optB88-vdW//rev-vdW-DF2 run on the reaction SiCl2* → SiCl* + Cl* on Si-terminated HfSi(210) (axes b < c < a) (remark: the same calculation in rev-vdW-DF2 missed its lab check) finished: activation barrier from the adsorbed reactant = 0.06 eV, energy of the transition state relative to the gas-phase reactant = -2.56 eV
LDA run on 5-layer stack of InSe in AbbA BccB CaaC AbbA CaaC stacking, atomic planes listed from the bottom, A/B/C for anions and a/b/c for cations (remark: not checked against measurements) finished: lattice constant (fixed at the lone layer's) = 3.951 Å, electrostatic potential step (vacuum above minus below) = -19.4 mV, out-of-plane 2D polarization (positive upward) = -0.172 pC/m
harmonic transition-state theory on optB88-vdW//rev-vdW-DF2 run on reaction Ru(C6H6)(chd)* → Ru(cyclo[CCHCHCHCHCH])(chd)* + H* on Ru(10-15) precovered with 1.2 chd per nm², 1.69 nm² cell, chd: 1,3-cyclohexadiene (remark: the same calculation in rev-vdW-DF2 missed its lab check on clean surfaces' barriers; an adsorbate's ring lies on the surface, and has nearly left its metal; may be too fast, as any rise to the separated fragments isn't counted) finished: log10 of the forward rate constant in s⁻¹ (200 °C) = 6.4, log10 of the forward rate constant in s⁻¹ (300 °C) = 7.5, log10 of the forward rate constant in s⁻¹ (400 °C) = 8.4
HSE06 on r²SCAN+rVV10 geometries run on non-polar orthorhombic (Pbcn) HfO2 with uncompensated vacancies on 1.56% of the O sites, clamped to the polar phase's (001) plane at 0% biaxial strain, in its own lowest orientation, Hf32O63 cell (remark: not checked against measurements) finished: energy relative to the polar Pca21 film = 24.6 meV per formula unit
r²SCAN molecular dynamics run on initially bare amorphous InGaZnO4, then modified (O replaced by 2 F: 7.7 per nm²), recoil ejection of ZnF from the surface, kick along the outward normal to the group ZnF as a whole with ligands that it shared with its neighbours, which has 1 Zn-O, 3 Zn-F and 1 F-Ga bonds to the surface and whose Zn lies 1.01 Å below the highest atom, 1.16 nm² cell at 0 K, one trajectory after a recoil of 7.113 eV, the departing fragment being the kicked atoms with any ligands that hung on them, less any that have broken away (remark: may be off, as the trajectory didn't conserve energy well; a learned potential made the glass) finished: force pulling the departing fragment back (at 14.32 fs) = 2.67 eV/Å, force pulling the departing fragment back (at 28.79 fs) = 2.57 eV/Å, force pulling the departing fragment back (at 44.3 fs) = 2.47 eV/Å, force pulling the departing fragment back (at 61.71 fs) = 2.34 eV/Å, force pulling the departing fragment back (at 85.71 fs) = -0.01 eV/Å, force pulling the departing fragment back (at 112.61 fs) = 1.91 eV/Å
r²SCAN run on In-site-doped InSb (F-43m) with 4.5×10²⁰ Sc atoms per cm³ (3.12% of that sublattice), periodic dopant array, charge state q = 0, cell fixed to the undoped r2SCAN+rVV10 lattice, no SOC (remark: not checked against measurements) finished: band velocity relative to the undoped band's (corrected for the array's band folding, conduction band, at the level that one electron per dopant would reach) = 0.90, spectral weight kept by the unfolded band (conduction band, at the level that one electron per dopant would reach) = 91 %, share of the band on Sc (conduction band, at the level that one electron per dopant would reach) = 6.9 %, share of the band on the replaced atom before doping (conduction band, at the level that one electron per dopant would reach) = 1.7 %
r²SCAN on r²SCAN+rVV10 geometries run on bare TiN (100) substrate, N atom (in C6H18N3Zr; bonded to 2 C and Zr, and to Ti of the surface; one of 2 alike) of the adsorbed product of the step Zr(NMe2)4 → Zr(NMe2)3* + NMe2*, areal coverage of 0.86 per square nanometer (remark: the program warned about the relaxation's electronic state; the product may have lower forms) finished: Bader charge of N (ground state) = -1.33 e
r²SCAN+rVV10//rev-vdW-DF2 run on reaction Rh(EtCp)(chd)* → Rh(cyclo[C(CHCH3)CHCHCHCH])(chd)* + H* on Rh(111) precovered with 5.7 NH per nm², 1.57 nm² cell, chd: 1,3-cyclohexadiene (remark: the same calculation in rev-vdW-DF2 missed its lab check on clean surfaces' barriers; the barrier may be too high, as the path starts above the reactants' lowest state; the slab's lower magnetic state isn't used; it binds differently on the clean surface) finished: energy of the transition state less that on the clean surface, both relative to the gas = 1.38 eV
r²SCAN run on amorphous In-Ga-Zn-O (In:Ga:Zn = 4:2:3), O atom (bonded to 2 In and 1 Ga; to 1 In, 1 Ga and 1 Zn without the defect; 3.29 Å from the defect) at an O vacancy (charge +2; the missing O was bonded to 1 In, 1 Ga and 1 Zn; nearest metals In at 2.3 Å, Zn at 2.7 Å, Zn at 2.7 Å, Ga at 3.2 Å and Ga at 3.4 Å) (remark: not checked against measurements; a learned potential made the glass; includes a lasting rearrangement of the glass; without the cell's charged background, about 0.2 eV higher per unit of positive charge; with the core hole its sign may differ) finished: initial-state O 1s binding-energy shift (relative to its element's mean in the defect-free film) = 0.01 eV, initial-state O 1s binding-energy shift (relative to the same atom without the defect) = -0.24 eV
PBEsol on r²SCAN geometries run on NbAl₃ (I4/mmm), manganese atom occupying a niobium lattice site (Mn_{Nb}), element-rich limits at μi = μi(pure element) or where a vacancy formation energy reaches zero, other compounds neglected (remark: not checked against measurements) finished: solution energy (Nb-rich, Mn from bulk Mn) = 1.30 eV, solution energy (Al-rich, Mn from bulk Mn) = -0.39 eV
r²SCAN run on alpha-Al₂O₃, complex formed by a fluorine atom occupying an oxygen lattice site and a calcium atom occupying an aluminum lattice site (F_{O}–Ca_{Al}), charge 0, atom: O with 3 Al at 1.78 to 1.92 Å and 1 Ca at 2.06 Å, 2.1 Å from the defect finished: Bader charge of O (ground state) = -1.62 e, change in the Bader charge of O (from the perfect crystal) = 0.05 e
r²SCAN+rVV10 run on free-standing (101) slab of tetragonal (P42/nmc) HfO₂ with 6 cation layers, indexed on a 3.6 × 3.6 × 5.2 Å cell, with 2 H2O taken up on each face, doped with 1 Ti for Hf per 45 Å² cell, dopants in the outermost cation layer at the face with the lower vacuum level before doping (remark: not checked against measurements; includes the doped film's leaving its phase; sensitive to the arrangement of H; the k-mesh can miss a band edge) finished: ionisation energy (face with the higher vacuum level before doping) = 6.92 eV, ionisation energy (face with the lower vacuum level before doping) = 5.18 eV, electron affinity (face with the higher vacuum level before doping) = 4.94 eV, electron affinity (face with the lower vacuum level before doping) = 3.20 eV, calculated band gap (counting any surface states) = 1.98 eV
r²SCAN+rVV10 run on GaN(000-1)-(2×2)-Ga_ad, clean surface, neutral Sc atom on Ga's site, 1.05 nm² surface cell finished: Bader charge of the Sc atom (in an adatom's place) = 1.83 e, Bader charge of the Sc atom (in the second atomic layer) = 1.97 e, Bader charge of the Sc atom (in the fourth atomic layer) = 1.90 e, Bader charge of the Sc atom (in the sixth atomic layer) = 1.90 e
HSE06 run on monoclinic ZrO₂, complex formed by a tantalum atom occupying a zirconium lattice site and a chlorine atom occupying an oxygen lattice site (Ta_{Zr}–Cl_{O}), charge +1, spin 1/2, on the O site with 3 Zr at a mean 2.09 Å, about C1 symmetry, nucleus: O with 2 Zr at 2.08 to 2.11 Å and 1 Ta at 2.10 Å, 2.1 Å from the atom with the most spin finished: isotropic ¹⁷O hyperfine coupling a = 2.25 MHz, axial ¹⁷O hyperfine coupling b (A∥ = a + 2b) = -4.90 MHz, quadrupole coupling eQVzz/h of ¹⁷O = -2.48 MHz, field-gradient asymmetry η = 0.68, net spin on the atom (in its Voronoi cell) = 0.050 electrons, net p spin on the atom (in its PAW sphere) = 0.011 electrons
r²SCAN+rVV10 run on hydroxylated (001)-oriented monoclinic HfO₂ surface with 7.6 × 10¹⁴ bridging OH/cm², band of the O-H stretch of weakly hydrogen-bonded OH bonded to two Hf (one mode per cell) at the reacting site after the step O-H* + MoO2Cl2 → O-MoO2Cl* + HCl, cell area 1.1 nm² (remark: not checked against measurements; the product may have lower forms) finished: infrared intensity (per cell, field normal to the surface) = 33 km/mol
r²SCAN with semicore states run on amorphous In-Ga oxide (In:Ga = 1:2), O atom (bonded to 2 In and 2 Ga at 1.91 to 2.48 Å), defect-free, quenched sample 7 (remark: such values missed their lab check; a learned potential made the glass) finished: quadrupole coupling C_Q of ¹⁷O = 3.23 MHz
r²SCAN run on O_i in a-In-Ga-Zn-O (In:Ga:Zn = 1:3:2), charge 0, as a peroxide ion, with O bonded to Ga at 1.94 Å, Ga at 2.12 Å, and O bonded to Zn at 2.02 Å, Ga at 2.16 Å, Zn at 2.19 Å (remark: a learned potential made the glass) finished: O-O bond length = 1.487 Å, highest harmonic wavenumber of the defect's atoms, with the host held = 876 cm-1, mean Bader charge of that O = -0.71 e
DD-PBE0 on HSE06 geometries run on bixbyite In2O3 (Ia-3), Mg on In's site next to N on O's site, charge +2, spin 1, on the In site with 6 O at a mean 2.19 Å, about C1 symmetry finished: net spin on all the In atoms = 0.05 electrons, net spin on all the Mg atoms = 0.01 electrons, net spin on all the N atoms = 1.24 electrons, net spin on all the O atoms = 0.71 electrons
TASK run on interstitial O near the SiO₂/GaN interfaces on both polar faces, 5.1 Å into the GaN from interface 2, the N face, (000-1), of GaN against SiO2, bonded to 4 Ga at charge +2, bonded to 3 Ga at charge -2 (remark: one site in one model; includes a wider rearrangement of the stack; the defect moves or rebonds away from this site; the same calculation in HSE06 missed its lab check) finished: transition level above valence band of GaN (+2/+1) = 1.28 eV, transition level above valence band of GaN (+1/0) = 1.05 eV
ωB97M-V//ωB97X-D3(BJ) run on gas-phase protolysis W((CH3)3CN)2(N(CH3)2)2 + N2H4 → W((CH3)3CN)2(N(CH3)2)(NH2NH) + HN(CH3)2 (remark: this method missed its lab check on activation energies) finished: activation enthalpy at 298 K (from separated reactants, singlet path) = 32.9 kJ/mol
PBE0-D3(BJ)/SMD//B3LYP-D4 run on W-O bond breaking by HF₂⁻(aq) in WO₃ modeled as a WO₂(OH)-OWO₂OH cluster, 2 additional explicit H₂O, etchant at 1 mol L⁻¹, path starting with binding of the new group at the metal center (remark: this method missed its lab check; includes the metal's uptake of water; the metal may hold too few waters; forms with a further bridge, which can be much lower, were left out) finished: Gibbs energy of the reactant complex relative to the separated reactants (25 °C) = -40.9 kJ/mol, Gibbs energy of the first transition state relative to the separated reactants (W-F forms, 25 °C) = -23.1 kJ/mol, Gibbs energy of the first intermediate relative to the separated reactants (with the bond whole and a new group other than water on the metal, 25 °C) = -58.0 kJ/mol, Gibbs energy of the second transition state relative to the separated reactants (W-F forms and H transfer, 25 °C) = -32.4 kJ/mol, Gibbs energy of the second intermediate relative to the separated reactants (with the bond whole and a new group other than water on the metal, 25 °C) = -73.6 kJ/mol, Gibbs energy of the product complex relative to the separated reactants (25 °C) = -54.6 kJ/mol
r²SCAN+rVV10 run on heterostructure of monolayer PtSe₂ on polar monolayer CuBiP₂S₆, (√3×√3)R30° on (1×1), polar layer strained to fit, with PtSe₂ on its Cu-bearing face and its dipole pointing toward that face (remark: not checked against measurements) finished: interlayer binding energy = 17.86 meV/Å², interlayer spacing between the facing atomic planes = 3.050 Å, electrostatic potential step (vacuum above minus below) = 0.261 V, electron transfer from the polar layer to PtSe2 = 2.51 ×10¹² cm⁻²
r²SCAN run on an extra F atom in amorphous Ta36Si14N50, in one cell, at the highest saddle of the easiest endless path, with nearby atoms Ta 2.05, Si 2.09, Ta 2.09, N 2.27, N 2.31, Ta 2.55 Å away, without zero-point energy (remark: not checked against measurements; a most stable site has a host atom moved to another place, and a lower one may have been missed; for H in metallic glasses such barriers are mostly above the measured ones; a learned potential made the glass) finished: activation energy of diffusion = 3.03 eV
r²SCAN ΔSCF run on amorphous In-Ga-Zn-O (In:Ga:Zn = 2:3:1), O atom (neighbours In at 2.08 Å (which has 5 O), In at 2.08 Å (6 O), Zn at 2.15 Å (5 O), In at 2.50 Å (5 O); 3.76 Å from the defect) at an O vacancy (charge 0; the missing O was bonded to 3 In and 1 Ga; nearest metals In at 1.7 Å, In at 2.3 Å, Ga at 2.5 Å, Ga at 2.8 Å and In at 2.8 Å) (remark: not checked against measurements; a learned potential made the glass) finished: core-level O 1s binding-energy shift (relative to its element's mean in the defect-free film) = -0.90 eV